Computed values

formula; space group; method; magnetic moment [μ_B/atom]
B2 zirconium cobalt; Pm-3m; GGA-PBEsol; 0.21
Fe₅La₃GeO₁₄; P3; r²SCAN; 0.22